When a-GeTeSe (atomic ratio Ge:Te:Se = 7:20:73) is calculated with r2SCAN+rVV10 (remark: a learned potential made the glass), the mass density is 4.623 g/cm^3, the Young modulus is 15.090 GPa, the average coordination number is 2.210, the average distance between bonded atoms is 2.470 Å and the formation energy per atom (E_form) is 0.039 eV per atom. We ran r2SCAN+rVV10 on a-GeSbTeSe (atomic ratio Ge:Sb:Te:Se = 24:15:19:42) (remark: a learned potential made the glass) and found that its mass density is 4.952 g/cm^3, its Young modulus is 20.554 GPa, its average coordination number is 2.668, its average distance between bonded atoms is 2.553 Å and its formation energy per atom (E_form) is -0.120 eV per atom.